First-principles data

NaBaHgBi (space group F$\bar{4}$3m, cubic), under biaxial strain of +1.5% in the (111) plane by DFT-r2SCAN → energy relative to the unstrained cell 1.500 meV/atom, mean in-plane stress, positive in tension 0.568 GPa
Cs$_{8}$AgAuBr$_{6}$ (space group Immm, orthorhombic) by DFT-r2SCAN → calculated band gap 2.6 eV
In$_{4}$AlAsSb$_{4}$ (space group R3m, rhombohedral), under biaxial strain of -1.5% in the (0001) plane by DFT-PBEsol → volume 32 Å³ per atom
MnCo$_{2}$Pt$_{5}$ (space group Cmmm, orthorhombic) by DFT-PBEsol → density 17.31 g/cm³, mean distance to the nearest neighbour 2.675 Å, lattice constant a 5.373 Å, lattice constant b 7.594 Å, lattice constant c 5.398 Å, mean distance from the Pt site to its 12 nearest neighbours 2.691 Å
IrSbTe (space group Pmn2$_{1}$, orthorhombic) by DFT-PBEsol → shear modulus (Hill average) 72.39 GPa, Young's modulus (Hill average) 183.5 GPa, Poisson's ratio (Hill average) 0.267, longitudinal speed of sound in a polycrystal 4.611 km/s, transverse speed of sound in a polycrystal 2.599 km/s, elastic Debye temperature 303.5 K
C15 ZrCo2 (space group Fd-3m), +1.5% biaxial strain in the (001) plane by DFT-HSE06 (remark: without LO-TO splitting) → highest zone-center phonon 307 cm⁻¹
Ti6NbAl5 (space group Cmmm), +2.4% biaxial strain in the (010) plane by DFT-r2SCAN → density of states within about 0.4 eV of the Fermi level 0.816 states/eV per atom, energy relative to the unstrained cell 13.97 meV/atom, mean in-plane stress, positive in tension 5.410 GPa
Ti$_{2}$Cu$_{3}$Ru (space group Cmmm, orthorhombic) by DFT-r2SCAN → bulk modulus 165 GPa
C$_{6}$H$_{14}$O$_{5}$ (space group C2, monoclinic), under 4.5 GPa pressure by PET-OMat-S+D3(BJ) (machine-learned potential) (remark: without LO-TO splitting) → highest zone-center phonon 3080 cm⁻¹
Hf3Si3N8 (space group R3), +1.5% biaxial strain in the (0001) plane by MS2 → hole mass (harmonic mean over directions) 1.973 m_e, energy relative to the unstrained cell 4.111 meV/atom, mean in-plane stress, positive in tension 4.080 GPa
Ti$_{4}$CrFe$_{3}$ (space group P4/mmm, tetragonal) by DFT-r2SCAN → density of states within about 0.2 eV of the Fermi level 0.628 states/eV per atom
C$_{16}$H$_{30}$Si$_{2}$ (space group P$\bar{1}$, triclinic), under 1 GPa pressure by HSE06+D3(BJ) (remark: doubtful) → electron effective mass 4.96 electron masses